First-principles data

adsorbate-free Al(111) surface, ordered monolayer of the thiol C2H6S (R-SH → RS* + ½ H2, R = ethyl), molecular coverage 3.63 nm⁻², 1 per periodic cell by r2SCAN+rVV10 on rev-vdW-DF2 geometries (remark: not checked against measurements) → bare-substrate work function 4.17 eV